## ordered In₀.₂Ga₀.₈As₀.₂Sb₀.₈ in Cm, neutral missing Ga atom (site 1 of 4), 30-atom cell
DFT-PBEsol results
calculated energy gap between occupied and unoccupied states: 0.000 eV

## ordered CdSe₀.₇₅Te₀.₂₅ in P4̄m2, Se-site Bi (site 2 of 2), 1 in 12
DFT-PBEsol results
calculated energy gap between occupied and unoccupied states: 0.000 eV

## BaGeOsO₆ in P312
PBE0 results
calculated energy gap between occupied and unoccupied states: 2.199 eV

## ordered Ta₀.₅Nb₀.₅P in C2, Nb-site Ti (site 1 of 2), 16.7% Ti
DFT-PBEsol results
calculated energy gap between occupied and unoccupied states: 0.000 eV

## Cu2CdSnTe4 in I-42m, Ca substituting for Cu, 1 in 8
hybrid DFT (HSE06) results
remark: doubtful: the run may have ended in a false, metastable or unconverged electronic or spin state
calculated energy gap between occupied and unoccupied states: 0.000 eV

## Li₂VGeO₅ in P4/nmm
HSEsol results
calculated energy gap between occupied and unoccupied states: 3.337 eV
maximum site-projected spin moment: 0.768 Bohr magnetons

## coloradoite (mercury telluride), Te-site I, 6.25% I
TM results
calculated energy gap between occupied and unoccupied states: 0.000 eV

## BaCu₃O₄ in Cmmm, Cu-site Li (site 1 of 2), 16.7% Li
HSEsol results
remark: doubtful: the k-mesh, or the interpolation on it, may be too coarse
calculated energy gap between occupied and unoccupied states: 0.000 eV